DFT results

Formula, Symmetry, Case, Method, Remark, Result
beta-silicon nitride, "P6₃/m, No. 176", "Cd atom occupying a Si lattice site, overall spin moment 2 μB when the defect charge is 0, 1 μB when it is -1", HISS + one-dimensional multiphonon theory with HSE06 coupling, "the spin is unsure; from an extrapolated curve; near or past the s-wave limit, so it only shows fast capture; such values missed their lab check badly, and real capture can be far faster", direct multiphonon capture cross-section at 300 K (hole capture at charge -1) 8.2e-13 cm²
AlIr, "Pm3̄m, No. 221", "neutral missing Al atom, reference state for the removed atom: pure Al", PBEsol on rescaled r2SCAN geometries, "not checked against measurements; the real crystal is probably full of vacancies, unlike this ideal one", formation energy 1.56 eV
La₂O₃ (lanthanum oxide), "P3̄m1, No. 164", "A-type structure, in shear on (0001) along [-12-10], other stresses relaxed", RPBE, "the indices depend on the axes' setting, which may be turned 180° about c from the usual one", true shear stress (at 1.4% shear strain) 0.24 GPa; true shear stress (at 3.5% shear strain) 0.62 GPa; true shear stress (at 7% shear strain) 1.29 GPa; true shear stress (at 10.5% shear strain) 1.97 GPa; true shear stress (at 14% shear strain) 2.53 GPa; true shear stress (at 17.5% shear strain) 2.92 GPa
Ge (Fd-3m) with C on 1.56% of the Ge sites (6.8×10²⁰ cm⁻³), -, "periodic array of neutral dopants, at the undoped r2SCAN lattice, no spin-orbit coupling, conduction band edge taken at L", DFT (r2SCAN), not checked against measurements; the doped cell is a semimetal, shift on doping of the lowest level into which the conduction band edge splits -0.575 eV; spectral weight of the lowest level into which the conduction band edge splits 10 %; shift on doping of the second-lowest level into which the conduction band edge splits -0.038 eV; spectral weight of the second-lowest level into which the conduction band edge splits 71 %; shift on doping of the third-lowest level into which the conduction band edge splits 0.013 eV; spectral weight of the third-lowest level into which the conduction band edge splits 13 %
isolated neutral Co–Re atom pair, -, "lowest-lying state found, central collision (b = 0), energy in the centre-of-mass frame", scalar-relativistic MP2, "not checked against measurements; lacks spin-orbit coupling, which matters here", distance of closest approach (at 100 eV) 1.054 Å
"GaN, layered hexagonal, buckling suppressed by constraint, cation-site dopants Ca (8.33%) and Ta (4.17%)", -, "no applied stress, one SQS realization with cell contents Ga₄₂Ca₄Ta₂N₄₈", DFT (PBEsol), not checked against measurements, energy relative to the wurtzite phase 351.9 meV per formula unit
"In-Ga-Zn oxide (amorphous, 1:1:2 metal atomic ratio)", -, "Zn atom (bonded to 4 O; 2.35 Å from the defect) at an O vacancy holding one H (charge -1; as H on metal; the missing O was bonded to 1 In, 1 Ga and 2 Zn; nearest metals In at 1.7 Å, In at 2.1 Å, Zn at 2.2 Å, Ga at 2.7 Å and Zn at 3.2 Å)", HSE06 on r2SCAN geometries, "such values missed their lab check; a learned potential made the glass; metals trap two of the electrons, and in HSE06 such forms are almost never as stable as charge +1; includes a lasting rearrangement of the glass", quadrupole coupling C_Q of ⁶⁷Zn 30.2 MHz
"(100) surface of TiN, initially bare, with 2.8 fluorine atoms added per square nanometer", -, "recoil ejection of F from the surface, momentum imparted along the outward normal to the topmost atom, F, held to the surface by 1 F-Ti bond, 0.71 nm² surface cell at 0 K", PBEsol on r2SCAN geometries, not checked against measurements, frozen-atom removal energy (to take neutral F far away with every atom frozen) 6.26 eV